r2SCAN+rVV10 predicts that a neutral Sc vacancy (next to 2 Al, 6 Mg and 6 Sc) in Mg5Sc6Al (Cmmm) (36-atom cell, from the pure elements) (remark: doubtful: it includes the strain energy of another functional's geometry) has a defect formation enthalpy ΔHf of 1.9 eV.
HSE12s gives the (110) facet of ZrCu2Zn intermetallic (Fm-3m, cubic) (10.8 Å thin film) a N(E) within ~0.2 eV of EF of 0.342 states/eV per atom.
DFT (PBEsol) predicts that Rh substituting for Co (RhCo) in SrCo2PAs (I4mm, tetragonal) (1/10 substitution) has a ΔE_sub of -0.2 eV.
EAM (force field) gives the (001) surface of AuCu3Al2 (I41/amd) (11.5 Å film) a specific surface energy of 1.2 J/m2.
HSE06 hybrid DFT predicts that a neutral In vacancy (VIn) (site 3 of 5) in In5GaP5As (Pmm2, orthorhombic) (supercell size: 24 atoms) (remark: doubtful) has a net magnetic moment of the simulation cell (spin only) of 0.250 μ_B and a largest local spin magnetic moment μ_spin of 0.032 μ_B.
HSE06 hybrid DFT predicts that the (11-20) surface of Sc2GeTe (R3m) (5.9 Å film) (remark: doubtful: it includes the strain energy of another functional's geometry) has a specific surface energy of 1.2 J/m2.
r2SCAN meta-GGA predicts that Ta substituting for Mo (TaMo) in Mo3Ni intermetallic (Pm-3n, cubic) (1/24 substitution) has a N(E) within ~0.4 eV of EF of 1.066 states/eV per atom.
WC gives Te substituting for Zn (TeZn) in chalcopyrite ZnSnAs2 (1/8 substitution) (remark: doubtful: it includes the strain energy of another functional's geometry) a ΔE_sub of 2.7 eV.
DFT (PBEsol) predicts that Co6Zn2C (cobalt zinc carbide) (P4/mmm, tetragonal) has a lattice constant a of 3.691 Å, a c-axis length of 6.885 Å, a density of 8.790 g/cm³, a nearest-neighbor distance averaged over all atoms of 2.129 Å and a mean nearest-neighbor distance dNN(Co) of 2.048 Å.
WC predicts that the (110) facet of Mg3ZnIn2 intermetallic (P4/mmm, tetragonal) (8.9 Å thin film) has a WF of 3.6 eV.
PET-OMat-S (machine-learned potential) predicts that Pt10LiPdAg4 intermetallic (Cmmm, orthorhombic) has a Voigt–Reuss–Hill shear modulus of 50.83 GPa, a VRH Young's modulus of 138.8 GPa, a highest phonon frequency at q = 0 for the cell used in the calculation of 365.9 cm^-1, a ΔE_mix vs. I4/mmm Pt5PdAg2 and I4/mmm Pt5LiAg2 of -7.741 meV/atom, an isotropic Poisson ratio (VRH) of 0.366 and a longitudinal sound speed in the polycrystalline material of 3.827 km s⁻¹.
DFT-LDA predicts that Se substituting for S in MgAg2SnS4 (P-42m) (1 in 16) has a calculated largest gap near EF of 0.385 eV and a calculated energy separation between the highest filled and lowest empty states of 0.385 eV.
DFT (PBEsol) gives a (010)-oriented La3Pt2NiZnSn2 surface (Amm2, orthorhombic) (19.4 Å thin film) a specific surface energy of 1.1 J/m2.
HSE06 hybrid DFT gives a (110) film of Ni2CuSb (nickel copper antimonide) (roughly 10 Å in thickness, outermost Cu sites occupied by Ag) a calculated bandgap of 0.0 eV.
HSEsol predicts that the (100) facet of MnCo3 intermetallic (I4/mmm, tetragonal) (5.2 Å thin film) (remark: doubtful: it includes the strain energy of another functional's geometry) has a specific surface energy of 1.7 J/m2.
r2SCAN+SOC predicts that a neutral N vacancy (VN) (site 2 of 3) in Ga2NP (Cm, monoclinic) (24-atom simulation cell, with respect to the elemental phases) (remark: doubtful: it includes the strain energy of another functional's geometry) has a defect formation enthalpy ΔHf of 2.5 eV.